BiGaO2 [P-1, triclinic] by r2SCAN+rVV10 => ΔHf -1.55 eV per atom
Mg5Ni2O8 [P-3m1, trigonal] by DFT (r2SCAN) => ΔHf -2.23 eV per atom